Relaxed structures from a DFT study of AlH(CH3) adsorbed on Al/Ni-terminated NiAl(110) precovered with 1.2 iPr-amd per nm²

They can include metastable forms and reference structures, such as a clean host or a free molecule. Learned potentials proposed many of the starting structures, and made any amorphous part.

A slab (Al57C17H38N4Ni56), relaxed in rev-vdW-DF2 with the first 56 atoms held:
172
Lattice="14.112 0 0 -4.704 11.6418 0 0 0 25" pbc="T T F"
Ni 0 0 6
Ni 7.056 0 6
Al 4.704 0.832 6
Al 11.76 0.832 6
Ni 2.352 1.663 6
Ni 9.408 1.663 6
Al 0 2.495 6
Al 7.056 2.495 6
Ni 4.704 3.326 6
Ni 11.76 3.326 6
Al 2.352 4.158 6
Al 9.408 4.158 6
Ni 0 4.989 6
Ni 7.056 4.989 6
Al -2.352 5.821 6
Al 4.704 5.821 6
Ni 2.352 6.652 6
Ni 9.408 6.652 6
Al 0 7.484 6
Al 7.056 7.484 6
Ni -2.352 8.316 6
Ni 4.704 8.316 6
Al 2.352 9.147 6
Al 9.408 9.147 6
Ni 0 9.979 6
Ni 7.056 9.979 6
Al -2.352 10.81 6
Al 4.704 10.81 6
Ni 3.528 0 8.037
Ni 10.584 0 8.037
Al 1.176 0.832 8.037
Al 8.232 0.832 8.037
Ni 5.88 1.663 8.037
Ni 12.936 1.663 8.037
Al 3.528 2.495 8.037
Al 10.584 2.495 8.037
Ni 1.176 3.326 8.037
Ni 8.232 3.326 8.037
Al -1.176 4.158 8.037
Al 5.88 4.158 8.037
Ni 3.528 4.989 8.037
Ni 10.584 4.989 8.037
Al 1.176 5.821 8.037
Al 8.232 5.821 8.037
Ni -1.176 6.652 8.037
Ni 5.88 6.652 8.037
Al 3.528 7.484 8.037
Al 10.584 7.484 8.037
Ni 1.176 8.316 8.037
Ni 8.232 8.316 8.037
Al -1.176 9.147 8.037
Al 5.88 9.147 8.037
Ni -3.528 9.979 8.037
Ni 3.528 9.979 8.037
Al 1.176 10.81 8.037
Al 8.232 10.81 8.037
Al 11.771 0.833 10.041
Al 7.044 2.494 10.044
Ni -0.001 5.004 10.008
Ni 7.046 5.018 10.042
Al -2.341 5.833 10.038
Ni 2.356 6.649 10.024
Ni 9.406 6.675 10.032
Ni -2.361 8.318 10.031
Al 2.338 9.139 10.041
Al 9.4 9.149 10.049
Ni -0.004 9.967 10.011
Ni 7.067 9.958 10.012
Ni 0.028 0.009 10.078
Ni 7.076 0.007 10.07
Al 4.708 0.834 10.053
Al -0.004 2.493 10.052
Ni 4.671 3.322 10.069
Ni 11.743 3.321 10.067
Al 2.342 4.151 10.051
Al 9.41 4.16 10.065
Al 4.721 5.831 10.074
Al -0.002 7.485 10.063
Al 7.044 7.478 10.098
Ni 4.71 8.293 10.07
Al -2.35 10.815 10.067
Al 4.702 10.812 10.064
Ni 2.353 1.663 10.191
Ni 9.406 1.669 10.17
Ni 10.625 0.035 11.926
Ni 1.145 3.338 11.941
Ni 8.184 3.318 11.934
Ni 3.51 4.981 11.933
Ni 10.661 5.013 11.943
Ni 3.472 9.957 11.947
Ni -1.144 11.634 11.95
Ni 5.877 1.652 11.986
Ni 12.937 1.664 11.98
Ni -1.181 6.66 11.984
Ni 1.157 8.316 11.986
Ni 8.248 8.323 12.043
Ni -3.547 9.967 11.955
Al 5.892 4.13 12.121
Al -1.142 4.159 12.149
Al 8.305 5.774 12.109
Al 5.857 9.231 12.115
Al 1.148 10.806 12.146
Al 8.207 10.811 12.149
Al 1.166 5.825 12.17
Ni 5.828 6.645 12.205
Al 3.479 7.493 12.155
Al 10.585 7.484 12.189
Al -1.186 9.149 12.17
Al 1.186 0.844 12.428
Al 8.245 0.847 12.425
Al 3.518 2.473 12.443
Al 10.57 2.502 12.413
H 5.613 6.53 13.739
Al 7.179 7.543 13.968
H 10.899 4.448 14.106
H 3.784 4.492 14.063
H 3.238 10.501 14.077
H -3.881 10.553 14.129
N 8.747 0.714 14.341
N 10.123 2.576 14.332
N 1.624 0.774 14.351
N 3.005 2.631 14.353
C 9.484 1.609 15.007
C 2.264 1.742 15.024
C 10.632 3.807 14.983
C 3.525 3.878 14.963
C 3.505 11.125 14.967
C -3.607 11.193 15.004
H 6.186 0.273 15.065
H 5.567 3.134 15.069
H 12.665 3.059 15.143
H 8.65 4.667 15.107
H -1.638 10.295 15.143
H 13.185 0.326 15.152
H 1.54 4.737 15.204
H 5.483 10.264 15.219
C 4.85 3.679 15.705
C 9.57 4.633 15.713
C 2.515 4.751 15.714
H 2.879 5.791 15.707
H 4.138 9.211 15.719
C 4.506 10.251 15.727
C -2.56 10.352 15.742
C 2.182 11.35 15.702
C 11.946 3.632 15.751
H 9.938 5.665 15.83
C 9.193 11.395 15.769
C 7.355 7.594 15.931
H -2.947 9.327 15.863
H 1.721 10.377 15.937
H -1.727 4.623 15.95
H 5.286 4.661 15.95
H 8.741 10.414 15.987
H 8.368 7.902 16.232
H 7.16 6.601 16.367
H 6.638 8.302 16.376
C 9.662 1.491 16.503
C 2.087 1.867 16.52
H 7.006 0.263 16.646
H 4.736 3.116 16.644
H -0.084 0.283 16.724
H 10.557 0.881 16.709
H 1.187 2.468 16.725
H 11.821 3.116 16.714
H 9.309 4.263 16.715
H -2.3 10.723 16.744
H 2.371 4.46 16.763
H 4.649 10.542 16.776
H 1.942 0.893 16.987
H 8.804 1.016 16.984
H 2.941 2.353 16.995
H 9.821 2.465 16.966

A slab (Al57C17H38N4Ni56), relaxed in rev-vdW-DF2 with the first 56 atoms held:
172
Lattice="14.112 0 0 -4.704 11.6418 0 0 0 25" pbc="T T F"
Ni 0 0 6
Ni 7.056 0 6
Al 4.704 0.832 6
Al 11.76 0.832 6
Ni 2.352 1.663 6
Ni 9.408 1.663 6
Al 0 2.495 6
Al 7.056 2.495 6
Ni 4.704 3.326 6
Ni 11.76 3.326 6
Al 2.352 4.158 6
Al 9.408 4.158 6
Ni 0 4.989 6
Ni 7.056 4.989 6
Al -2.352 5.821 6
Al 4.704 5.821 6
Ni 2.352 6.652 6
Ni 9.408 6.652 6
Al 0 7.484 6
Al 7.056 7.484 6
Ni -2.352 8.316 6
Ni 4.704 8.316 6
Al 2.352 9.147 6
Al 9.408 9.147 6
Ni 0 9.979 6
Ni 7.056 9.979 6
Al -2.352 10.81 6
Al 4.704 10.81 6
Ni 3.528 0 8.037
Ni 10.584 0 8.037
Al 1.176 0.832 8.037
Al 8.232 0.832 8.037
Ni 5.88 1.663 8.037
Ni 12.936 1.663 8.037
Al 3.528 2.495 8.037
Al 10.584 2.495 8.037
Ni 1.176 3.326 8.037
Ni 8.232 3.326 8.037
Al -1.176 4.158 8.037
Al 5.88 4.158 8.037
Ni 3.528 4.989 8.037
Ni 10.584 4.989 8.037
Al 1.176 5.821 8.037
Al 8.232 5.821 8.037
Ni -1.176 6.652 8.037
Ni 5.88 6.652 8.037
Al 3.528 7.484 8.037
Al 10.584 7.484 8.037
Ni 1.176 8.316 8.037
Ni 8.232 8.316 8.037
Al -1.176 9.147 8.037
Al 5.88 9.147 8.037
Ni -3.528 9.979 8.037
Ni 3.528 9.979 8.037
Al 1.176 10.81 8.037
Al 8.232 10.81 8.037
Al 11.762 0.833 10.047
Ni 2.353 1.661 9.995
Ni 9.408 1.669 10.012
Al 7.054 2.494 10.047
Ni 4.706 3.334 10.016
Al 9.399 4.157 10.045
Al -2.352 5.834 10.049
Ni 2.344 6.62 10.047
Ni 9.391 6.664 10.028
Al -0.001 7.482 10.044
Al 4.715 10.817 10.044
Ni 9.402 11.634 10.023
Al 4.706 0.834 10.053
Al -0.003 2.489 10.053
Ni 11.787 3.35 10.072
Al 2.339 4.148 10.053
Ni 7.041 5.007 10.091
Al 4.72 5.836 10.08
Al 7.046 7.477 10.105
Ni -2.344 8.345 10.056
Ni 4.728 8.307 10.059
Al 2.353 9.137 10.05
Al 9.403 9.141 10.055
Ni 7.072 9.97 10.052
Al -2.347 10.813 10.067
Ni 2.327 11.616 10.077
Ni -0.008 4.993 10.181
Ni 0.005 9.974 10.178
Ni 3.532 0.035 11.945
Ni 1.171 3.286 11.942
Ni 3.496 4.979 11.933
Ni 10.612 4.977 11.934
Ni -1.184 6.711 11.949
Ni 1.168 8.257 11.946
Ni 3.528 9.989 11.938
Ni 10.601 0.038 11.974
Ni 5.877 1.652 11.965
Ni 12.939 1.66 11.966
Ni 8.217 3.315 11.977
Ni -3.534 9.966 11.955
Al 8.248 0.846 12.119
Al 10.57 2.492 12.121
Al 8.307 5.777 12.141
Al 3.498 7.511 12.119
Al 10.582 7.464 12.148
Ni 8.245 8.328 12.057
Al 5.857 9.229 12.135
Al 1.178 0.826 12.164
Al 3.524 2.493 12.169
Al 5.865 4.11 12.16
Ni 5.847 6.616 12.216
Al 8.237 10.82 12.191
Al -1.175 4.162 12.445
Al 1.187 10.795 12.436
Al 1.124 5.792 12.463
Al -1.131 9.178 12.46
H 5.646 6.464 13.749
Al 7.153 7.57 13.985
H 3.052 5.538 14.126
H -3.053 9.449 14.133
H 11.226 3.411 14.262
H 2.888 11.579 14.253
N -1.071 4.326 14.411
N 1.043 5.294 14.372
N -1.042 9.696 14.366
N 1.078 10.653 14.402
C 2.373 5.457 15.011
C -2.368 9.535 15.014
H 2.01 0.034 15.129
H 5.996 1.594 15.068
H 12.812 1.744 15.08
H 2.705 3.317 15.129
C 11.886 3.703 15.106
C -0.026 4.849 15.058
C 0.031 10.136 15.051
C 2.23 11.283 15.097
H -2.16 7.389 15.166
H 2.179 7.605 15.155
H 10.698 5.5 15.33
H 3.432 9.497 15.318
C 2.896 4.214 15.739
C -2.889 10.78 15.74
C 6.566 0.967 15.772
C 12.247 2.376 15.783
C 2.56 6.772 15.767
C -2.548 8.221 15.774
H 3.986 4.309 15.869
C 10.985 4.625 15.93
C 7.27 7.693 15.945
C 3.136 10.367 15.921
H -3.98 10.689 15.865
H 7.489 1.508 16.035
H 11.321 1.841 16.048
H 3.634 6.946 15.95
H 10.493 8.038 15.957
H 10.062 4.076 16.176
H 4.054 10.922 16.172
H 7.984 8.47 16.258
H 7.598 6.735 16.379
H 6.288 7.94 16.38
C 0.093 9.933 16.548
C -0.087 5.054 16.555
H 5.972 0.851 16.691
H 12.841 2.491 16.701
H 2.459 4.053 16.735
H -0.613 6.005 16.739
H 2.047 6.795 16.74
H -2.036 8.204 16.748
H 0.604 8.974 16.732
H -2.455 10.942 16.736
H 11.429 4.971 16.873
H 2.692 10.013 16.861
H 0.902 5.138 17.003
H -0.896 9.866 16.999
H -0.635 4.263 17.071
H 0.655 10.715 17.061

A slab (Al57C17H38N4Ni56), relaxed in rev-vdW-DF2 with the first 56 atoms held:
172
Lattice="14.112 0 0 -4.704 11.6418 0 0 0 25" pbc="T T F"
Ni 0 0 6
Ni 7.056 0 6
Al 4.704 0.832 6
Al 11.76 0.832 6
Ni 2.352 1.663 6
Ni 9.408 1.663 6
Al 0 2.495 6
Al 7.056 2.495 6
Ni 4.704 3.326 6
Ni 11.76 3.326 6
Al 2.352 4.158 6
Al 9.408 4.158 6
Ni 0 4.989 6
Ni 7.056 4.989 6
Al -2.352 5.821 6
Al 4.704 5.821 6
Ni 2.352 6.652 6
Ni 9.408 6.652 6
Al 0 7.484 6
Al 7.056 7.484 6
Ni -2.352 8.316 6
Ni 4.704 8.316 6
Al 2.352 9.147 6
Al 9.408 9.147 6
Ni 0 9.979 6
Ni 7.056 9.979 6
Al -2.352 10.81 6
Al 4.704 10.81 6
Ni 3.528 0 8.037
Ni 10.584 0 8.037
Al 1.176 0.832 8.037
Al 8.232 0.832 8.037
Ni 5.88 1.663 8.037
Ni 12.936 1.663 8.037
Al 3.528 2.495 8.037
Al 10.584 2.495 8.037
Ni 1.176 3.326 8.037
Ni 8.232 3.326 8.037
Al -1.176 4.158 8.037
Al 5.88 4.158 8.037
Ni 3.528 4.989 8.037
Ni 10.584 4.989 8.037
Al 1.176 5.821 8.037
Al 8.232 5.821 8.037
Ni -1.176 6.652 8.037
Ni 5.88 6.652 8.037
Al 3.528 7.484 8.037
Al 10.584 7.484 8.037
Ni 1.176 8.316 8.037
Ni 8.232 8.316 8.037
Al -1.176 9.147 8.037
Al 5.88 9.147 8.037
Ni -3.528 9.979 8.037
Ni 3.528 9.979 8.037
Al 1.176 10.81 8.037
Al 8.232 10.81 8.037
Al 4.726 0.834 10.034
Al -0.006 2.492 10.049
Ni -0.008 5.005 10.019
Ni 7.059 4.994 10.008
Al -2.347 5.82 10.037
Al 4.722 5.825 10.046
Ni 9.421 6.65 10.033
Ni 2.362 6.664 10.036
Ni 4.703 8.309 10.036
Al 2.348 9.144 10.04
Al 9.391 9.129 10.03
Ni 7.054 9.962 10.006
Ni 0.011 0.005 10.064
Ni 7.086 0 10.076
Al 11.762 0.831 10.051
Al 7.055 2.488 10.053
Ni 4.688 3.316 10.073
Ni 11.734 3.315 10.081
Al 2.36 4.155 10.062
Al 9.409 4.15 10.072
Al 0.007 7.48 10.05
Al 7.059 7.478 10.065
Ni -2.341 8.312 10.073
Ni -0.005 9.953 10.056
Al -2.362 10.824 10.073
Al 4.704 10.807 10.069
Ni 2.359 1.67 10.166
Ni 9.408 1.657 10.189
Ni 3.592 0.043 11.917
Ni 1.154 3.318 11.933
Ni 8.196 3.322 11.949
Ni 3.587 4.996 11.949
Ni -3.618 9.949 11.93
Ni 5.914 11.624 11.941
Ni 5.886 1.651 11.984
Ni 12.941 1.658 11.975
Ni 10.624 5.007 11.952
Ni -1.137 6.622 11.989
Ni 5.888 6.646 11.988
Ni 1.202 8.253 12.001
Ni 8.242 8.304 11.985
Ni 3.506 9.935 11.954
Al 5.914 4.151 12.147
Al 1.221 5.77 12.139
Al 1.173 10.787 12.147
Al 8.195 10.803 12.143
Al -1.141 4.149 12.154
Al 8.241 5.815 12.157
Al 3.542 7.463 12.195
Al 10.598 7.47 12.185
Al 5.888 9.134 12.161
Al -1.244 9.236 12.19
Al 1.195 0.83 12.41
Al 8.245 0.833 12.427
Al 3.522 2.482 12.435
Al 10.58 2.478 12.407
Al -0.133 7.633 13.946
H -1.114 9.11 13.916
H 3.941 4.401 14.102
H 10.814 4.479 14.074
H 3.338 10.444 14.066
H -3.984 10.586 14.16
N 8.782 0.685 14.336
N 1.592 0.775 14.343
N 10.107 2.581 14.318
N 3.039 2.589 14.351
H 13.074 0.493 14.963
C 9.495 1.599 15.001
C 2.259 1.727 15.013
C 3.636 3.79 14.987
C 10.564 3.838 14.958
C 3.592 11.072 14.959
C -3.75 11.257 15.018
H 6.241 0.134 15.072
H 5.62 2.909 15.091
H 12.629 3.182 15.137
H 8.549 4.632 15.068
H 1.701 4.739 15.22
H 5.598 10.264 15.188
H -1.79 10.464 15.574
C 4.94 3.494 15.732
C 11.878 3.723 15.736
C 9.468 4.631 15.675
C 2.674 4.715 15.736
H 3.083 5.738 15.719
H 4.29 9.182 15.713
C 4.628 10.231 15.708
C 2.267 11.246 15.705
C 9.012 11.579 15.666
H 9.799 5.676 15.789
H -3.149 9.353 15.842
H -1.842 4.732 15.941
C -0.022 7.34 15.895
C -2.834 10.407 15.914
H 8.498 10.639 15.927
H 5.442 4.443 15.984
H 1.851 10.256 15.953
H 0.304 6.323 16.152
H -1.01 7.512 16.352
H 0.686 8.048 16.358
C 9.681 1.492 16.496
C 2.068 1.87 16.505
H 7.075 0.17 16.644
H 13.82 0.535 16.584
H 10.603 0.925 16.701
H 1.202 2.525 16.693
H 4.787 2.933 16.666
H 11.769 3.201 16.698
H 9.217 4.256 16.678
H 2.511 4.441 16.787
H 4.776 10.534 16.753
H 1.862 0.91 16.977
H 8.847 0.979 16.979
H 2.941 2.311 16.991
H 9.793 2.474 16.956
H -2.876 10.679 16.979
